α-cristobalite SiO₂(101) surface with 4.9 single silanols/nm², etch step (*O)SnF3 + HF(g) + H2O(g) → *OH + H2O(g) + SnF4(g) (HF breaking the last Sn-O back bond, with H2O as the proton's relay; once the site has reacted with 2 HF; Sn in place of the reacting Si atom; the site also has a dative bond to *OH), 1.63 nm² cell by HSE06-D3(BJ)//r2SCAN+rVV10 with a ωB97M-V cluster correction (remark: not checked against measurements; a lower adsorbed state, with the proton already passed, may exist; a proton is already shared or passed in the adsorbed state) -> co-adsorption energy of both molecules before reaction (negative if bound) -1.49 eV